| compound | space group | system | functional | remark | result |
|---|---|---|---|---|---|
| Mo2Ru | P-3m1, #164 | - | r²SCAN | - | minimum optical phonon frequency ω_min at the Γ point (imaginary modes negative) -49.65 cm-1 |
| Pb3FeNb2O9 | P-3m1, #164 | - | r²SCAN | - | minimum optical phonon frequency ω_min at the Γ point (imaginary modes negative) -82.51 cm-1 |
| Sr2IrH5 | I4mm, #107 | +3.6% uniaxial strain along [001], other dimensions held | DFT-LDA | - | minimum optical phonon frequency ω_min at the Γ point (imaginary modes negative) 109.8 cm-1 |
| CoPdNi2In | P3m1, #156 | - | GGA-PBEsol | - | minimum optical phonon frequency ω_min at the Γ point (imaginary modes negative) 107.8 cm-1 |
| SrCaBiBr | R3m, #160 | - | GGA-PBEsol | - | minimum optical phonon frequency ω_min at the Γ point (imaginary modes negative) 52.09 cm-1 |
| La2Zn2Sn | Immm, #71 | - | GGA-PBEsol | - | minimum optical phonon frequency ω_min at the Γ point (imaginary modes negative) 64.95 cm-1; e-ph coupling constant 0.866; electron mean free path λ (300 K) 2.019 nm |
| CdHfF6 | Fm-3m, #225 | at 16 GPa | GGA-PBEsol | - | minimum optical phonon frequency ω_min at the Γ point (imaginary modes negative) -148.5 cm-1; average high-frequency dielectric constant 2.182; directionally averaged long-wavelength refractive index 1.477; n_e − n_o 0.000 |
| Mg3Sc2Ru | P4/mmm, #123 | - | HSE | - | minimum optical phonon frequency ω_min at the Γ point (imaginary modes negative) 96.16 cm-1 |
| WRh | Pmma, #51 | - | HISS | doubtful: differences from other cells or methods may come from unequal k-meshes, smearings or other settings | minimum optical phonon frequency ω_min at the Γ point (imaginary modes negative) -55.74 cm-1 |
| ScPt2Al | P6_3/mmc, #194 | - | PET-OMat-S (machine-learned potential) | - | minimum optical phonon frequency ω_min at the Γ point (imaginary modes negative) 59.60 cm-1 |
| Cd2MnS3 | P6_3mc, #186 | +3% biaxial strain in the (11-20) plane | HSE | not the ground state | minimum optical phonon frequency ω_min at the Γ point (imaginary modes negative) 27.62 cm-1 |
| W3VSi2C6 | P3m1 | at 5 GPa | PET-MAD-S 1.6 (machine-learned potential) | - | minimum optical phonon frequency ω_min at the Γ point (imaginary modes negative) 35.32 cm-1 |